Simulation summary

hybrid DFT (HSE06) predicts that the complex formed by a missing magnesium atom and aluminum replacing magnesium in magnesium oxide (MgO) (charge +1, spin 1, about C2v symmetry, nucleus: Mg with 6 O at 2.05 to 2.14 Å, 2.14 Å from the atom with the most spin, mean of 4 alike) (remark: the sign means little, as η is near 1) has a quadrupole coupling eQVzz/h of ²⁵Mg of -2.84 MHz and a field-gradient asymmetry η of 0.94.